First-principles data

GaN, B_Ga–N_i, charge +1, spin 1, about Cs symmetry, nucleus: Ga with 4 N at 1.93 to 1.96 Å, 4.27 Å from the atom with the most spin, mean of 2 alike; HSE06 (remark: the isotropic part lacks core polarization); ⁶⁹Ga isotropic hyperfine coupling: 19.1 MHz; dipolar hyperfine coupling T(⁶⁹Ga) (A∥ = A_iso + 2T): 1.91 MHz
4H-SiC, Gd_Si, at the 2a Wyckoff position with 4 C nearest neighbours, average distance 1.88 Å; r2SCAN with HSE06 band edges (remark: the host's gap may be too narrow; this method missed its lab check; 4f levels left out); transition level ε(+1/0) measured from the VBM: 0.51 eV; transition level ε(+1/0) measured down from the CBM: 2.62 eV; transition level ε(0/-1) measured from the VBM: 1.00 eV; transition level ε(0/-1) measured down from the CBM: 2.14 eV
CO adsorbed on α-cristobalite SiO2(101) with a mixed termination of 2.4 trimethylsiloxy and 2.4 OH nm⁻², molecular adsorption, coverage 0.61 nm⁻²; r2SCAN+rVV10 (remark: one of several forms of this termination); Bader charge on the adsorbate (net, positive for electron loss): 0.01 e; adsorption-induced vacuum level shift: -0.04 eV
gaseous C5Me5H, name: pentamethylcyclopentadiene; ωB97M-V without VV10//ωB97X-D3(BJ); μ: 0.07 D; mean electronic polarisability at zero frequency: 18.1 Å3
amorphous oxide with a metal composition of In:Ga:Zn = 1:3:2, O atom (bonded to 2 Ga and 1 Zn at 1.83 to 1.94 Å), melt-quench model no. 2, without defects; LAK on r2SCAN geometries (remark: such values missed their lab check; a learned potential made the glass); ¹⁷O quadrupolar coupling constant C_Q: 4.71 MHz
amorphous oxide with a metal composition of In:Ga:Zn = 5:1:6, O atom (bonded to 4 In; 2.62 Å from the defect) at an O vacancy (charge 0; the missing O was bonded to 4 In; nearest metals In at 1.5 Å, In at 2.1 Å, In at 2.2 Å, In at 2.6 Å and Zn at 3.7 Å); HSE06 on r2SCAN geometries (remark: such values missed their lab check; a learned potential made the glass); ¹⁷O quadrupolar coupling constant C_Q: 3.13 MHz
Cu (space group Fm-3m), interstitial F at the coherent twin boundary on (111); PBEsol on r2SCAN geometries (remark: not checked against measurements); minimum segregation energy over the fault sites (E_seg < 0 when bound): -0.118 eV
Rh(111) (clean surface), surface Rh atom (bonded to 9 Rh, and to 2 Si of the adsorbate; 0.2 Å above the adsorbate-free surface's top heavy atom) beside reacted Si2Cl6 (split into 2 × Cl2Si (on Rh) and 2 × Cl (on Rh)), 1.01 nm⁻² coverage; r2SCAN ΔSCF on r2SCAN+rVV10 geometries (remark: its lab check passed, but had no case like this; other products may be lower); BE(Rh 3d5/2) relative to the Fermi edge with single-line experimental calibration: 307.42 eV; rhodium 3d5/2 core-electron binding energy shift (ΔCEBE) from the same level in the substrate: 0.20 eV; initial-state contribution to the Rh 3d5/2 core-level shift relative to the substrate peak: -0.23 eV; final-state term of ΔEB(Rh 3d5/2) relative to the substrate peak: 0.43 eV